Calculated properties

When the Hf2ZrO6 (100) surface (Pca21) (against: InP) is calculated with band alignment (HSE06, as a correction to r2SCAN), the HSE06 conduction band offset relative to InP is 1.27 eV, the HSE06 hole injection barrier from InP is 3.15 eV and the HSE06 limiting barrier height from InP at the most stable surface is 1.27 eV. When MgPdTeO6 (Pnc2) is calculated with DD-RSH-CAM with spin-orbit coupling, the computed E_g is 2.90 eV. When the (001) surface of MgHf4Nb6Sn4C8 (P2/m) is calculated with r²SCAN, the surface energy γ is 0.80 J/m^2. When BiMo2O7 (P2/c) is calculated with r²SCAN, the bulk elastic modulus is 80 GPa. When ordered Rb0.5Na0.5CaI3 (R-3) is calculated with r2SCAN+rVV10, the ΔE_f is -1.72 eV/atom. When interstitial F in calcium ferrite-type CaAl2O4 (Pnma) is calculated with the study of a defect (r2SCAN, against HSE06's band edges), the mid-gap defect formation energy in the most favourable chemical-potential limit is 4.92 eV and the F_i formation energy (E_F at midgap, elemental F reference) is 1.10 eV. We ran r²SCAN on ScNbFeAl3 (P63mc) and found that its maximum local magnetic moment is 2.61 μB, its μ_0M_s is 0.00 T, its absolute spin polarisation at the Fermi level is 0.00 % and its E(lowest non-FM order) − E(FM) is -164.3 meV per magnetic atom. We ran r²SCAN on B1 lanthanum monosulfide and found that its ΔE_f is -2.44 eV/atom. Measurements on LaS (Fm-3m) find a formation enthalpy of -109 kcal/mol (298 K). When black dioptase (copper metasilicate) (R-3) is calculated with r2SCAN+U+rVV10, the maximum local magnetic moment is 0.71 μB, the μ_0M_s is 0.00 T and the E(lowest non-FM order) − E(FM) is -14 meV per magnetic atom. We ran r2SCAN+U on CuMoO3 (P-1) and found that its ΔE_f is -1.49 eV/atom. We ran r²SCAN on SmRu2P2 (I4/mmm) and found that its V/N is 16.0 Å^3/atom. We ran r2SCAN+rVV10, without spin-orbit coupling, averaged at 300 K, over all directions on GaVI2Br (Cmcm) and found that its direction-averaged hole mass is 6.70 m_e. We ran r2SCAN+rVV10 on LaSCl (lanthanum sulfide chloride) (F-43m) and found that its ΔE_f is -2.63 eV/atom. When ordered NiGe0.25Si1.75 (P-43m) is calculated with GGA-PBEsol, the bulk elastic modulus is 154 GPa. We ran HSEsol on Ba3PtO4 (Cmm2) and found that its computed E_g is 1.22 eV. We ran r²SCAN on SrRu2Si2 (I4/mmm) and found that its ΔE_f is -0.74 eV/atom.